AlSc$_3$O$_6$ (P$\bar{3}$m1) by revM11 → theoretical E$_{gap}$ 10.3 eV